r²SCAN+rVV10 gives the (001) face of C$_{2}$H$_{8}$Cl$_{2}$CuN$_{4}$ in C2/c (NCl termination above Cu, from the bulk band edges) an ionisation energy of 6.4 eV.